{"formula": "CdInO4Y", "sg": "R3m", "case": "cell parameters taken from ScCdInO4", "xc": "rev-vdW-DF2", "calculated smallest direct gap [eV]": 1.362}
{"formula": "CsZn4BiAs2", "sg": "P4/mmm", "case": "+2% uniaxial strain along [001]", "xc": "HSE", "remark": "doubtful", "calculated smallest direct gap [eV]": 0.232}
{"formula": "Mg3Nb2O8", "sg": "C2/m", "case": "under uniaxial strain of -1.5% in the [001] direction", "xc": "HSE", "calculated smallest direct gap [eV]": 6.218, "energy relative to the unstrained cell [meV/atom]": 1.288, "uniaxial stress, positive in tension [GPa]": -2.311}
{"formula": "Cd2HgS3", "sg": "P3m1", "xc": "r²SCAN", "calculated smallest direct gap [eV]": 0.759}